DFT results

1. diamond cubic Si (Fd-3m), Y on Si's site, charge 0, spin 1/2, about C1 symmetry, nucleus: Si with 4 Si at 2.32 to 2.37 Å, 2.32 Å from the atom with the most spin: r2SCAN on HSE06 geometries (remark: sensitive to the k-mesh) spin-up minus spin-down electron count in the atom's Voronoi cell 0.022 electrons